DFT results

The (010) surface of Ca3PdCu (P21/m) (8.3 Å film) was studied in DFT-PBEsol, where its calculated bandgap energy equals 0.00 eV.